Computed values

r2SCAN + harmonic transition-state theory run on Si2N2O/Si(001), Si dangling bond (backed by three Si, a centre of the Pb family) near the interface, 0.8 Å into the Si from interface 1, total charge -1, reaction: Si-H + H in a bond of the channel → bare Si + H2 (remark: one path at one site in one model; the bonds that change differ from those named; only H's modes are counted; no tunnelling; the same calculation in HSE06 missed its lab check) finished: factor by which the forward reaction is faster with hydrogen than with deuterium at 125 °C = 2.6, factor by which the forward reaction is faster with hydrogen than with deuterium at 400 °C = 1.9, kH/kD for the reverse reaction at 125 °C = 3.4, kH/kD for the reverse reaction at 400 °C = 2.4
r2SCAN + harmonic transition-state theory run on Si4O5N2/Si(001), Si dangling bond (backed by three Si, a model of the Pb1 centre) near the interface, 1.0 Å into the Si from interface 2, total charge 0, reaction: Si• + H2 → Si-H + H (remark: one path at one site in one model; the released atom ends up bonded, not free; only H's modes are counted; no tunnelling; the same calculation in HSE06 missed its lab check) finished: factor by which the forward reaction is faster with hydrogen than with deuterium at 125 °C = 4.6, factor by which the forward reaction is faster with hydrogen than with deuterium at 400 °C = 2.9, kH/kD for the reverse reaction at 125 °C = 2.9, kH/kD for the reverse reaction at 400 °C = 1.9